- tetragonal intermetallic Sc₂Pb (I4/mmm): r²SCAN maximum local magnetic moment 0.36 Bohr magnetons, magnetic polarization J 0.11 T, Fermi-level spin polarization magnitude 58 %, energetic preference for ferromagnetism over the lowest-lying alternative ordering 6 meV per magnetic atom
- rhombohedral cesium mercury zinc fluoride (Cs₂HgZnF₆) (R-3m): r²SCAN calculated density 5.94 g cm⁻³, E_hull (compound itself excluded from the hull) 11 meV/atom, atomisation energy per atom 3.35 eV/atom